First-principles data

HSE06@PBE run on SiO2 (P6_522) finished: calculated bandgap = 7.42 eV [lab value: SiO2 (phase not stated): band gap = 9.0 eV (indirect)]
r²SCAN run on Mn3VTaO9 (P2_1) finished: maximum atom-resolved spin moment = 4.260 μ_B
GGA-PBEsol run on CrNbHfN3 (P3m1) (remark: not the ground state) finished: mass density = 9.985 g/cc, mean nearest-neighbour distance = 2.136 angstrom, a = 3.097 angstrom, lattice constant c = 7.317 angstrom, average Nb-site bond length (6 nearest neighbors) = 2.213 angstrom
HSE06@PBE run on PtPdF8 (C2) finished: calculated Eg^dir = 2.440 eV
GGA-PBEsol run on orthorhombic BaTiO3 finished: calculated bandgap = 2.09 eV [lab value: BaTiO3 (P4mm): band gap = 3.3 eV (n-type)]
vdW-DF-C09 run on HfF2I2 (Cmmm) finished: harmonic average of the effective mass of holes over crystal directions = 0.720 m_e
GGA-PBEsol run on MgZn5O6 (R3) finished: a = 5.616 angstrom, lattice constant c = 15.63 angstrom, mass density = 5.219 g/cc, mean nearest-neighbour distance = 1.971 angstrom, shortest center-to-vertex distance in the Mg coordination polyhedron = 1.966 angstrom, largest Mg–ligand distance in the first coordination shell = 1.973 angstrom
GGA-PBEsol run on Cs4Cr2S5 (Cm) (remark: doubtful) finished: harmonic average of the effective mass of holes over crystal directions = 4.313 m_e
GGA-PBE run on Pt6GeSb (I4mm) finished: mass density = 17.11 g/cc, mean nearest-neighbour distance = 2.761 angstrom, a = 3.928 angstrom, lattice constant c = 17.17 angstrom, average Ge-site bond length (12 nearest neighbors) = 2.810 angstrom
PET-OMat-S (machine-learned potential) run on Cu2Al2SbPCl2 (C2), -0.8% biaxial strain in the (100) plane finished: V/N = 25.6 Å³ per atom
GGA-PBEsol run on TiTa3Co8 (P3m1) finished: E_form = -0.27 eV per atom
GGA-PBEsol run on BaSrZrRuO6 (Pmmm) finished: V/N = 13.3 Å³ per atom
GGA-PBE run on TiSiO4 (Cmmm) (remark: doubtful) finished: lowest q = 0 optical phonon frequency ν_opt (minus sign if imaginary) = 25.88 cm⁻¹, ε∞ (isotropic average) = 5.748
r²SCAN run on In3Ga2AlN6 (P3m1) finished: V/N = 13.3 Å³ per atom
r²SCAN run on TaZr2GeO8 (P-4m2) finished: calculated bandgap = 0.00 eV
GGA-PBE run on NbWMo (Fmm2) finished: density of states within about 0.2 eV of the Fermi energy = 0.487 states/eV per atom, Fermi velocity averaged over the Fermi surface = 8.042 10⁵ m/s